Crystal & Space group & Case & Theory & Remark & Principal component of A(¹⁷O) with the smallest absolute value [MHz] & Oxygen-17 hyperfine interaction tensor eigenvalue with the middle absolute value [MHz] & Principal component of A(¹⁷O) with the largest absolute value [MHz] & Core-polarization contribution to the ¹⁷O isotropic hyperfine coupling constant [MHz] \\
\hline
HfO2 & Pca21 & C on O's site next to F on O's site, charge +2, spin 1/2, on the O site with 3 Hf at a mean 2.10 Å and the O site with 3 Hf at a mean 2.10 Å, about C1 symmetry, nucleus: O with 4 Hf at 2.12 to 2.23 Å, 4.61 Å from the atom with the most spin & DFT-HSE06 & the electron may be partly the host's own & -5.65 & -5.70 & -9.96 & 1.03 \\
monoclinic zirconium dioxide & P2$_{1}$/c & rhodium substituting for zirconium, charge +1, spin 1, about C1 symmetry, nucleus: O with 4 Zr at 2.14 to 2.29 Å, 3.71 Å from the atom with the most spin & DFT-HSE06 & - & -0.77 & -1.00 & -3.87 & 0.79 \\
magnesia & - & hafnium substituting for magnesium, charge +1, spin 1/2, about D4h symmetry, nucleus: O with 5 Mg at 2.07 to 2.14 Å and 1 Hf at 2.17 Å, 2.17 Å from the atom with the most spin, mean of 4 alike & DFT-HSE06 & - & 6.51 & 7.53 & -14.8 & 4.03 \\
alpha-Al2O3 & R-3c & Ge on Al's site next to Si on Al's site, charge -1, spin 1/2, about C3 symmetry, nucleus: O with 4 Al at 1.87 to 1.99 Å, 2.81 Å from the atom with the most spin, mean of 3 alike & DFT-HSE06 & this charge is never the stable one & -49.3 & -49.3 & -66.6 & 3.71 \\
alpha-quartz silicon dioxide & - & germanium substituting for silicon paired with interstitial sodium, charge 0, spin 1/2, about C1 symmetry, nucleus: O with 1 Si at 1.60 Å, 1 Ge at 1.85 Å and 1 Na at 2.19 Å, 1.85 Å from the atom with the most spin & DFT-HSE06 & this charge is never the stable one & -27.1 & -27.2 & -41.7 & 3.06 \\